First-principles data

BLYP gives Sr2LuAsO6 in Fm-3m a mh* (harmonic average over directions) of 1.527 mₑ, a G_VRH of 77.47 GPa, a VRH-averaged elastic modulus E of 195.3 GPa, a C11 of 259.0 GPa, a C12 of 74.36 GPa and a C44 of 68.91 GPa.